monoclinic HfO2 (P21/c), Si on Hf's site next to interstitial Cu, charge -1 / r²SCAN / average Bader charge of 2 O atoms 2.3 Å from the defect center (lower-valued of 2 types at that distance): -1.48 e / partial charge q from Bader analysis of one O atom 2.3 Å away from the defect center, the higher in signed value of 2 types there: -1.30 e / 2-atom average of the O net atomic charge (Bader) at 2.4 Å from the defect center: -1.30 e / Bader charge on a single O atom at 2.5 Å from the defect centre, the lower of 2 distinct values there: -1.49 e / partial charge q from Bader analysis of one O atom 2.5 Å away from the defect center, the higher in signed value of 2 types there: -1.30 e / O Bader charge (one atom, 3.1 Å from the defect center): -1.30 e